Calculated properties

Within HSE12s, ordered Mg0.25Hg0.5Zn0.25Se (space group No. 121) is found to have a ΔE_mix vs. I-42m Hg3ZnSe4 and I-42m Mg3ZnSe4 of 2.448 meV atom⁻¹.
ordered Hg0.2Zn0.8Te (space group No. 44) was studied in PBEsol, where its aggregate shear-wave velocity VS equals 1.858 km/s and its Debye characteristic temperature from elastic data equals 201.0 K.
Within HSE06, the (110) surface of Pd8AgGa2 (space group C2/m) (3.8 Å film) is found to have an average DOS within approximately ±0.2 eV of the Fermi level of 0.332 states/eV per atom.
LaRhGe (110) (space group No. 109) (6.1 Å film) was studied in rev-vdW-DF2 (remark: doubtful: it includes the strain energy of another functional's geometry), where its surface energy σ equals 1.15 J/m².
La2NiAl4Ge2 (100) (space group No. 139) (8.5 Å film) was studied in HISS+SOC (remark: doubtful: it includes the strain energy of another functional's geometry), where its surface energy σ equals 1.12 J/m².
Within PBEsol, an iridium-on-copper substitution in Cu2Al3 (space group No. 164) (1 in 12) is found to have an average DOS within approximately ±0.4 eV of the Fermi level of 0.265 states/eV per atom.
A neutral Sb-on-P antisite in GaB4P4Sb (space group I-4) (30-atom cell, from the pure elements) was studied in PBEsol, where its E_f equals 1.98 eV.
A nitrogen-on-carbon substitution in Mo2GaC (space group No. 160) (1 in 7) was studied in LDA, where its average DOS within approximately ±0.4 eV of the Fermi level equals 0.596 states/eV per atom.
Within r²SCAN, a germanium-on-silicon substitution in orthorhombic Pt3Si (1 in 8) is found to have an average DOS within approximately ±0.4 eV of the Fermi level of 0.294 states/eV per atom.
A silicon-on-carbon substitution (next to 6 Zr) in ordered Hf0.5Zr1.5C (space group No. 164) (1 in 12) was studied in r²SCAN, where its cell parameter a equals 6.700 Å, its length of lattice vector c equals 5.417 Å, its average distance from the dopant site to its 6 nearest neighbors equals 2.533 Å and its volume change per atom equals 2.173 %.
A platinum-on-nickel substitution in Ni2AgSn4 (space group No. 166) (1 in 8) was studied in AM05, where its average DOS within approximately ±0.4 eV of the Fermi level equals 0.369 states/eV per atom.
Within HSE06, the (010) surface of Ba2ThCu2Se5 (space group C2/m) (4.2 Å film) is found to have a surface energy σ of 0.48 J/m².